Simulation summary

r2SCAN gives TeF4 in P212121 a magnetic moment per atom of 0.00 μ_B/atom.

HSE06+D3 gives Ag2SnSe2S in Cmc21 a magnetic moment per atom of 0.00 μ_B/atom.

r2SCAN+U gives iron vanadium oxide (FeV2O6) in C2/m (remark: the magnetic order is undecided) a magnetic moment per atom of 0.00 μ_B/atom.

BEEF-vdW predicts that intermetallic Ti3Pd12Cd in P4/mmm has a magnetic moment per atom of 0.00 μ_B/atom.

r2SCAN predicts that iron nickel silicide (FeNi12Si3) in P4/mmm (remark: the magnetic order is undecided) has a magnetic moment per atom of 0.40 μ_B/atom.

r2SCAN+rVV10 predicts that sodium gadolinium iodide (Na3GdI6) in P2_1/c (remark: the magnetic order is undecided) has a magnetic moment per atom of 0.70 μ_B/atom.

r2SCAN predicts that intermetallic ErPdAl in Pnma (remark: 4f moments left out) has a magnetic moment per atom of 0.00 μ_B/atom.

r2SCAN gives SrAlSiN3 in P2_1 a magnetic moment per atom of 0.00 μ_B/atom.